First-principles data

optB88-vdW run on monoclinic ordered TiS1.5Se0.5 (space group Pm) finished: density of states within about 0.4 eV of the Fermi level = 0.270 states/eV per atom
GGA-PBEsol run on CrPd12Sn3 (space group P4/mmm), Zn substituting for Sn (site 1 of 2), 1 in 6 finished: density of states within about 0.4 eV of the Fermi level = 0.731 states/eV per atom, spin polarisation near the Fermi level = 27.78 %, net spin moment of the cell = 4.973 μB, largest spin moment on one atom = 2.732 μB
GGA-PBEsol run on hexagonal ordered TiPdIn0.5Ga0.5 (space group P-6m2), Mn-for-Ti substitution, 1 in 12 finished: density of states within about 0.4 eV of the Fermi level = 0.695 states/eV per atom, spin polarisation near the Fermi level = -0.81 %, net spin moment of the cell = 3.42 μB, largest spin moment on one atom = 3.438 μB
r²SCAN run on hexagonal Y5Ge3 (space group P63/mcm) finished: density of states within about 0.4 eV of the Fermi level = 0.529 states/eV per atom